Calculated properties

* tetragonal Au1 Na1 Se1 [P4/nmm]: r2SCAN+rVV10 formation energy -0.52 eV/atom
* In3GaO6 [R-3]: SevenNet-l3i5 (machine-learned potential) formation energy -1.60 eV/atom
* cubic As1 Te1 [Fm3̄m]: GGA-PBEsol formation energy 0.07 eV/atom
* monoclinic ordered Mg₀.₃₇₅Cd₀.₃₇₅Zn₀.₂₅S [C2/m]: GGA-PBE formation energy -0.82 eV/atom
* NbW2HfSe8 [Pmm2]: r2SCAN+rVV10 formation energy -0.83 eV/atom
* LiBiSe2 [P4mm]: GGA-PBE formation energy -0.66 eV/atom
* monoclinic Al2 As1 B2 N3 [Cm]: GGA-PBEsol formation energy -0.52 eV/atom
* Sc4GaAl3N8 [Pm]: GGA-PBE (remark: doubtful: it includes the strain energy of another functional's geometry) formation energy -1.53 eV/atom
* Zn2SeTe [P3m1]: GGA-PBE formation energy -0.55 eV/atom
* orthorhombic Ge2 Ni1 Zr1 [Pmc2₁]: GGA-PBE (remark: doubtful: it includes the strain energy of another functional's geometry) formation energy -0.34 eV/atom
* trigonal Al2 Ga1 N3 [P3m1]: BLYP (remark: doubtful: it includes the strain energy of another functional's geometry) formation energy -1.34 eV/atom
* monoclinic Co2 Fe3 [C2/m]: GGA-PBE formation energy -0.04 eV/atom